DFT results

[hybrid DFT (HSE06)] monoclinic hafnium oxide [#14], complex formed by Mg replacing Hf and Mg replacing Hf (remark: the host may rearrange around Mg_Hf–Mg_Hf(-1)): binding energy (positive if they attract) (Mg_Hf(-1) + Mg_Hf(0) → Mg_Hf–Mg_Hf(-1)) = 1.17 eV